Calculations on Tl2Cu2SnS4 (Ibam) with revPBE yield an enthalpy of formation of -0.3 eV/atom. With DFT-LDA, we obtain for Mn7SiO12 (I41/acd) a Mn spin magnetic moment ms of 3.50 μB.